[ωB97M-V//ωB97X-D3(BJ)] reactant complex of the gas-phase ligand exchange SiH(CH3)2(N(CH3)2) + Al(CH3)3 → Si(CH3)3(N(CH3)2) + AlH(CH3)2, singlet (remark: not checked against measurements): H_rel (298 K, separated reactants as zero) = -100.6 kJ mol⁻¹
[PW6B95-D3(BJ)//ωB97X-D3(BJ)] complex of the products Nb(N(CH3)2)Br4 and Al(N(CH3)2)2Br formed in the gas-phase ligand exchange of NbBr5 with Al(N(CH3)2)3, singlet (remark: not checked against measurements): H_rel (298 K, separated reactants as zero) = -145.9 kJ mol⁻¹
[PBE0-D3(BJ)//ωB97X-D3(BJ)] pre-reactive complex in the gas-phase reaction of HfF4 with (CH3)3CNH2 forming Hf((CH3)3CNH)F3 and HF, singlet (remark: not checked against measurements): H_rel (298 K, separated reactants as zero) = -108.4 kJ mol⁻¹
[ωB97M-V//ωB97X-D3(BJ)] reactant-side complex (gas-phase protolysis, SiH2IOH + H2O → SiH2(OH)2 + HI), singlet (remark: not checked against measurements): H_rel (298 K, separated reactants as zero) = -29.1 kJ mol⁻¹
[PW6B95-D3(BJ)//ωB97X-D3(BJ)] the reactant complex of the gas-phase ligand exchange ScCp2Cl + AlH3 → ScHCpCl + AlH2Cp, singlet (remark: not checked against measurements): H_rel (298 K, separated reactants as zero) = -164.1 kJ mol⁻¹
[ωB97M-V//ωB97X-D3(BJ)] intermediate of the gas-phase ligand exchange Sc(acac)3 + BH3 → ScH(acac)2 + BH2OC(CH3)(CHC(CH3)(O)), singlet, with both the old and the new bonds; acac: acetylacetonate (remark: not checked against measurements): H_rel (298 K, separated reactants as zero) = -88.9 kJ mol⁻¹
[PBE0-D3(BJ)//ωB97X-D3(BJ)] reactant complex of the gas-phase oxidative addition Ru(CH3)Cp(CO) + Cl2 → Ru(CH3)CpCl2(CO), singlet (remark: not checked against measurements): H_rel (298 K, separated reactants as zero) = -97.0 kJ mol⁻¹
[r2SCAN-D4//ωB97X-D3(BJ)] initial complex formed between TaF5 and SiHCl in the gas phase en route to the insertion product Ta(SiHClF)F4, singlet (remark: not checked against measurements): H_rel (298 K, separated reactants as zero) = -84.2 kJ mol⁻¹
[PBE0-D3(BJ)//ωB97X-D3(BJ)] product complex of the gas-phase abstraction Al(CH3CH(CH3)O)(CH3)2 + NH2 → Al(CH3CH(CH2)O)(CH3)2 + NH3, doublet (remark: not checked against measurements): H_rel (298 K, separated reactants as zero) = -124.4 kJ mol⁻¹
[PW6B95-D3(BJ)//ωB97X-D3(BJ)] reactant complex of the gas-phase protolysis Ir(acac)(CO)2 + (CH3)2NNH2 → Ir(CH3N(CH3)NH)(CO)2 + Hacac, singlet; Hacac: acetylacetone (enol), acac: acetylacetonate (remark: not checked against measurements): H_rel (298 K, separated reactants as zero) = -24.5 kJ mol⁻¹
[r2SCAN-D4//ωB97X-D3(BJ)] exit-channel complex of the gas-phase IrCl3 + AlI3 → IrCl2I + AlClI2 ligand exchange, triplet (remark: not checked against measurements; strong spin-orbit coupling is left out): H_rel (298 K, separated reactants as zero) = -227.3 kJ mol⁻¹
[ωB97M-V//ωB97X-D3(BJ)] exit-channel complex of the gas-phase ZrCl4 + In(CH3)3 → Zr(CH3)Cl3 + In(CH3)2Cl ligand exchange, singlet (remark: not checked against measurements): H_rel (298 K, separated reactants as zero) = -73.0 kJ mol⁻¹
[ωB97M-V//ωB97X-D3(BJ)] reactant complex of the gas-phase ligand exchange Rh(acac)(cod) + Al(CH3)2Cl → Rh(cod)Cl + Al(acac)(CH3)2, singlet; acac: acetylacetonate, cod: 1,5-cyclooctadiene (remark: not checked against measurements): H_rel (298 K, separated reactants as zero) = -100.5 kJ mol⁻¹
[PW6B95-D3(BJ)//ωB97X-D3(BJ)] the reactant complex of the gas-phase protolysis ScBr3 + (CH3)3CNH2 → Sc((CH3)3CNH)Br2 + HBr, singlet (remark: not checked against measurements): H_rel (298 K, separated reactants as zero) = -172.2 kJ mol⁻¹
[ωB97M-V//ωB97X-D3(BJ)] pre-reaction complex of the gas-phase ligand exchange Ni(CH3)Cl + Al(CH3)3 → Ni(CH3)2 + Al(CH3)2Cl, triplet (remark: not checked against measurements): H_rel (298 K, separated reactants as zero) = -116.5 kJ mol⁻¹
[ωB97M-V//ωB97X-D3(BJ)] the product complex of the gas-phase abstraction Ru(CH2CHCH2)2(cod) + OH → Ru(cyclo[CH2CH2CHCHCH2CHCHCH])(CH2CHCH2)2 + H2O, doublet; cod: 1,5-cyclooctadiene (remark: not checked against measurements): H_rel (298 K, separated reactants as zero) = -120.1 kJ mol⁻¹
[PW6B95-D3(BJ)//ωB97X-D3(BJ)] the reactant complex of the gas-phase protolysis HfF4 + CH3CH(CH3)OH → Hf(CH3CH(CH3)O)F3 + HF, singlet (remark: not checked against measurements): H_rel (298 K, separated reactants as zero) = -92.5 kJ mol⁻¹
[PBE0-D3(BJ)//ωB97X-D3(BJ)] exit-channel complex of the gas-phase TiH2Cl2 + SiH4 → TiH3Cl + SiH3Cl ligand exchange, singlet (remark: not checked against measurements): H_rel (298 K, separated reactants as zero) = 70.3 kJ mol⁻¹
[ωB97M-V//ωB97X-D3(BJ)] product complex of the gas-phase protolysis Rh(hfac)(CO)2 + H2O2 → Rh(OOH)(CO)2 + Hhfac, singlet; Hhfac: hexafluoroacetylacetone (enol), hfac: hexafluoroacetylacetonate (remark: not checked against measurements): H_rel (298 K, separated reactants as zero) = 60.3 kJ mol⁻¹
[PW6B95-D3(BJ)//ωB97X-D3(BJ)] intermediate of the gas-phase ligand exchange Ta(N(CH3)2)5 + BH3 → TaH(N(CH3)2)4 + BH2N(CH3)2, singlet, with both the old and the new bonds (remark: not checked against measurements): H_rel (298 K, separated reactants as zero) = -174.1 kJ mol⁻¹
[PBE0-D3(BJ)//ωB97X-D3(BJ)] pre-reaction complex of the gas-phase ligand exchange Nb(CH3O)5 + Zn(C2H5)2 → Nb(C2H5)(CH3O)4 + Zn(C2H5)(CH3O), singlet (remark: not checked against measurements): H_rel (298 K, separated reactants as zero) = -39.3 kJ mol⁻¹
[PW6B95-D3(BJ)//ωB97X-D3(BJ)] product complex of the gas-phase protolysis Cu(hfac)(cod) + HCl → Cu(cod)Cl + Hhfac, singlet; Hhfac: hexafluoroacetylacetone (enol), cod: 1,5-cyclooctadiene, hfac: hexafluoroacetylacetonate (remark: not checked against measurements): H_rel (298 K, separated reactants as zero) = -26.0 kJ mol⁻¹
[PBE0-D3(BJ)//ωB97X-D3(BJ)] pre-reaction complex of the gas-phase ligand exchange Mo(CH2CHCH2)4 + AlH3 → MoH(CH2CHCH2)3 + AlH2(CH2CHCH2), singlet (remark: not checked against measurements): H_rel (298 K, separated reactants as zero) = -43.7 kJ mol⁻¹
[r2SCAN-D4//ωB97X-D3(BJ)] reactant complex of the gas-phase reaction Ru(C2H5)Cp(CO)2 + Si(OH)3(Si(OH)3) → Ru(Si(OH)3)(C2H5)(CO)2 + Si(OH)3(cyclo[CHCHCHCHCH]), singlet; second reactant: a molecular model of an oxygen vacancy, which is an Si-Si bond; surface modeled: silica (remark: not checked against measurements): H_rel (298 K, separated reactants as zero) = -34.3 kJ mol⁻¹